Computed values

When one Re atom on a free-standing graphene membrane with a H-terminated nanopore made by removing one six-membered ring, with 6 rim atoms bearing one H each is calculated with rev-vdW-DF2 on r²SCAN+rVV10 geometries (remark: the same calculation in r2SCAN+rVV10 missed its lab check; a lower state that displaces an atom of the sheet isn't counted), the energy of the most strongly bound site measured from the adatom state on the pristine sheet is -0.50 eV.
We ran r²SCAN on Si at the symmetric Σ9 (114)[1-10] tilt GB in Mo (bcc) (1.19 solute atoms per nm²) (remark: this method missed its lab check) and found that its most negative segregation energy among the sites, from the most stable site in bulk Mo (negative = attractive) is -1.32 eV.